## orthorhombic RbHgSnTe3 [Cmcm]
r2SCAN+rVV10 results
g(EF): 0.40 per eV per atom

## tetragonal RuRh5Pt2 [I4/mmm]
r2SCAN results
unscreened plasma frequency: 6.88 eV
root-mean-square Fermi velocity: 4.77 ×10⁵ m/s
bulk resistivity × electron mean free path: 5.34 ×10⁻¹⁶ Ω m²
minimum unscreened plasma frequency: 6.05 eV
largest principal plasma frequency: 7.26 eV
ρλ product along the best axis: 4.81 ×10⁻¹⁶ Ω m²

## Sr5Rh2Zn5 [C2/m]
r2SCAN results
stiffness coefficient c11: 49.2 GPa
stiffness coefficient c12: 25.1 GPa
stiffness coefficient c13: 16.5 GPa
stiffness coefficient c22: 58.9 GPa
stiffness coefficient c23: 22.5 GPa
stiffness coefficient c33: 53.8 GPa

## Sc4Pd2AgZn [R-3m]
r2SCAN results
main component Vzz of the EFG tensor at Pd: 0.13 ×10²¹ V/m²
quadrupole asymmetry parameter for palladium: 0.00
magnitude of CQ(Pd): 2.11 MHz
highest Pd NQR frequency: 0.633 MHz
main component Vzz of the EFG tensor at Ag: -0.69 ×10²¹ V/m²
quadrupole asymmetry parameter for silver: 0.00

## cubic CuMn2Se2S2 [F-43m]
r2SCAN results
remark: metallic, and in good metals electrons carry most of the heat
B/G ratio: 2.70
longitudinal wave velocity: 4.84 km/s
shear sound velocity: 2.41 km/s
average sound velocity: 2.71 km/s
characteristic Debye temperature Θ: 303 K
minimum lattice thermal conductivity: 0.76 W/(m K)

## HfTi2 [P-62m]
r2SCAN results
average volume per atom: 19.0 A^3/atom

## monoclinic GdYO2(OH)2 [Pm]
HSE06 results
computed direct band gap: 5.70 eV

## clinopyroxene-type LiVO3
r2SCAN results
electron effective mass m*: 6.30 m_0